Within DFT-PBE, V$_{3}$C$_{2}$F [P$\bar{4}$m2, tetragonal] ((001)-plane biaxial strain: -1.2%) is found to have a strain normal to the (001) plane of 0.910 %.
Within DFT-PBE, Co4Hf4Si7 [I4/mmm] (+1% biaxial strain in the (001) plane) is found to have a strain normal to the (001) plane of -0.463 %.
Within DFT-r2SCAN, NbMoRu6 [P4/mmm] (+2% biaxial strain in the (001) plane) is found to have a strain normal to the (001) plane of -2.189 %.
Within DFT-PBE, Ti$_{2}$GaAl [Pmmm, orthorhombic] ((001)-plane biaxial strain: -1%) is found to have a strain normal to the (001) plane of 0.813 %.
GaN$_{5}$O$_{14}$ [I$\bar{4}$, tetragonal] ((001)-plane biaxial strain: +4.5%) was studied in r²SCAN+D3(BJ), where its strain normal to the (001) plane equals -3.474 %.
Within DFT-PBEsol, Sr2HfSnO6 [I4/m] (-3% biaxial strain in the (001) plane) is found to have a strain normal to the (001) plane of 1.992 %.
Within DFT-PBE, rutile hafnium(IV) oxide [P4$_{2}$/mnm, tetragonal] ((001)-plane biaxial strain: +1.2%) is found to have a strain normal to the (001) plane of -0.706 %.
NaLaTi$_{2}$O$_{6}$ (sodium lanthanum titanate) [I$\bar{4}$2m, tetragonal] ((001)-plane biaxial strain: -1.2%) was studied in DFT-PBEsol, where its strain normal to the (001) plane equals 0.875 %.
Within DFT-r2SCAN, ThCu$_{2}$Sn$_{2}$ [P4/nmm, tetragonal] ((001)-plane biaxial strain: -1%) is found to have a strain normal to the (001) plane of 1.163 %.
NbNi$_{9}$Ga$_{2}$ [P4/mmm, tetragonal] ((001)-plane biaxial strain: +2%) was studied in DFT-PBEsol, where its strain normal to the (001) plane equals -2.518 %.
Within DFT-PBEsol, Fe$_{5}$Co$_{3}$Pt$_{2}$ [P4/mmm, tetragonal] ((001)-plane biaxial strain: -2%) is found to have a strain normal to the (001) plane of 2.737 %.
Within DFT-PBE, MgZnO$_{2}$ [P$\bar{4}$m2, tetragonal] ((001)-plane biaxial strain: +0.75%) is found to have a strain normal to the (001) plane of -1.166 %.
Mg$_{3}$MnTe$_{4}$ [P$\bar{4}$m2, tetragonal] ((001)-plane biaxial strain: +2.25%) was studied in DFT-PBE, where its strain normal to the (001) plane equals -3.077 %.
Within DFT-PBEsol, Ir$_{2}$Cu [I4/mcm, tetragonal] ((001)-plane biaxial strain: -2%) is found to have a strain normal to the (001) plane of 2.469 %.
rutile magnesium difluoride ((001)-plane biaxial strain: +1.5%) was studied in DFT-PBE, where its strain normal to the (001) plane equals -0.864 %.
Within DFT-r2SCAN, Pd3Ni4Ge4Si [I4mm] (-1% biaxial strain in the (001) plane) is found to have a strain normal to the (001) plane of 0.892 %.
Within DFT-r2SCAN, Rh$_{3}$PtNi$_{2}$Al$_{6}$ [P4mm, tetragonal] ((001)-plane biaxial strain: -2.25%) is found to have a strain normal to the (001) plane of 3.674 %.
Within DFT-r2SCAN, LaIrGe3 [I4mm] (+1% biaxial strain in the (001) plane) is found to have a strain normal to the (001) plane of -0.823 %.
HfTi$_{6}$N$_{7}$ [I4/mmm, tetragonal] ((001)-plane biaxial strain: +1%) was studied in DFT-r2SCAN, where its strain normal to the (001) plane equals -0.453 %.
Within DFT-PBE, PdSe (palladium monoselenide) [P4$_{2}$/m, tetragonal] ((001)-plane biaxial strain: -1.5%) is found to have a strain normal to the (001) plane of 1.560 %.
CuGaCd [Pmmm, orthorhombic] ((001)-plane biaxial strain: -0.75%) was studied in DFT-PBEsol (remark: doubtful), where its strain normal to the (001) plane equals 0.626 %.
Within DFT (LDA), Fe$_{2}$Ni$_{4}$GeSi [P4/mmm, tetragonal] ((001)-plane biaxial strain: +1%) is found to have a strain normal to the (001) plane of -1.386 %.
ZnCr$_{2}$O$_{4}$ (zinc chromite) [I4$_{1}$/amd, tetragonal] ((001)-plane biaxial strain: +1.5%) was studied in DFT-PBEsol, where its strain normal to the (001) plane equals -1.960 %.
MgNd$_{2}$Cu$_{2}$ [P4/mbm, tetragonal] ((001)-plane biaxial strain: -2.4%) was studied in DFT-PBEsol, where its strain normal to the (001) plane equals 3.380 %.
Within DFT-PBEsol, In$_{3}$Al$_{2}$P$_{5}$ [I$\bar{4}$m2, tetragonal] ((001)-plane biaxial strain: -2%) is found to have a strain normal to the (001) plane of 2.183 %.
Hf$_{2}$ZrTi$_{2}$N$_{5}$ [I4/mmm, tetragonal] ((001)-plane biaxial strain: -1.5%) was studied in DFT-PBEsol, where its strain normal to the (001) plane equals 0.616 %.
Fe$_{5}$Co$_{4}$Ni [P4/mmm, tetragonal] ((001)-plane biaxial strain: +1%) was studied in DFT-PBEsol, where its strain normal to the (001) plane equals -1.309 %.
Within DFT-PBE, Si$_{2}$GeSn [P$\bar{4}$m2, tetragonal] ((001)-plane biaxial strain: -1.5%) is found to have a strain normal to the (001) plane of 1.149 %.
Within DFT-PBE, RbKBrI [P4/mmm, tetragonal] ((001)-plane biaxial strain: +3.6%) is found to have a strain normal to the (001) plane of -1.095 %.
LaMn2Ge2 [I4/mmm] (-3% biaxial strain in the (001) plane) was studied in DFT-PBE, where its strain normal to the (001) plane equals 3.789 %.
Within DFT-PBEsol, HfZrGe2O8 [I-4m2] (-3% biaxial strain in the (001) plane) is found to have a strain normal to the (001) plane of 2.161 %.
Within DFT-PBE, ZrNbCN [P4mm, tetragonal] ((001)-plane biaxial strain: +3%) is found to have a strain normal to the (001) plane of -0.967 %.